Simulation summary

Calculations on GeSiO<sub>4</sub> in Cc (biaxial ε<sub>∥</sub> = -1.6%, (001) plane) with DFT-PBE yield a volume per atom of 15.7 Å^3/atom.